Simulation summary

With PBEsol + spin-orbit coupling, we obtain for Y2IrAl4Ge2 (space group I4/mmm) a superconducting temperature at other mu star (0.10) of 0.00 K and a superconducting temperature at other mu star (0.16) of 0.00 K.
Calculations on Zr2NiAs2 (space group P63/mmc) with r²SCAN yield a superconducting temperature at other mu star (0.10) of 0.00 K and a superconducting temperature at other mu star (0.16) of 0.00 K.
Calculations on CaAu2 (space group Imma) with PBEsol + spin-orbit coupling yield a superconducting temperature at other mu star (0.10) of 0.00 K and a superconducting temperature at other mu star (0.16) of 0.00 K.
With PBEsol, we obtain for Sc5Rh4Si10 (space group P4/mbm) a superconducting temperature at other mu star (0.10) of 7.4 K and a superconducting temperature at other mu star (0.16) of 4.3 K.
With r²SCAN, we obtain for full-Heusler MgPd2Sb a superconducting temperature at other mu star (0.10) of 3.4 K and a superconducting temperature at other mu star (0.16) of 2.0 K.
Calculations on B2 YMg (space group Pm-3m) with r²SCAN yield a superconducting temperature at other mu star (0.10) of 0.45 K and a superconducting temperature at other mu star (0.16) of 0.00 K.
Calculations on Heusler Ni2ZrGa (space group Fm-3m) with r²SCAN yield a superconducting temperature at other mu star (0.10) of 10 K and a superconducting temperature at other mu star (0.16) of 7.9 K.
With r²SCAN, we obtain for Nb8Ge (space group Fmmm) a superconducting temperature at other mu star (0.10) of 8.1 K and a superconducting temperature at other mu star (0.16) of 4.9 K.
Calculations on antiperovskite Y3SnC with r²SCAN yield a superconducting temperature at other mu star (0.10) of 0.00 K and a superconducting temperature at other mu star (0.16) of 0.00 K.
Calculations on Ba2NiSi3 (space group P-62m) with r²SCAN yield a superconducting temperature at other mu star (0.10) of 0.39 K and a superconducting temperature at other mu star (0.16) of 0.00 K.
Calculations on C15 Laves phase BaPd2 with r²SCAN yield a superconducting temperature at other mu star (0.10) of 0.00 K and a superconducting temperature at other mu star (0.16) of 0.00 K.
Calculations on BaCuSn2 (space group Cmcm) with PBEsol + spin-orbit coupling yield a superconducting temperature at other mu star (0.10) of 0.87 K and a superconducting temperature at other mu star (0.16) of 0.23 K.